Computed values

formula, case, functional, (1+/0) donor level above the valence band [eV], (1+/0) donor level below the conduction band [eV]
spinel MgSc₂S₄, fluorine substituting for sulfur, HSE06, 2.59, 0.04